{"compound": "Li1 Mg2 Pt1", "space_group": "Fm-3m", "system": "(001) in-plane biaxial strain of +1%, no out-of-plane cell relaxation", "method": "PBEsol", "mean distance to the nearest neighbour [Å]": 2.775, "shortest distance from Pt to its first shell of neighbours [Å]": 2.775, "longest distance from Pt to its first shell of neighbours [Å]": 2.775}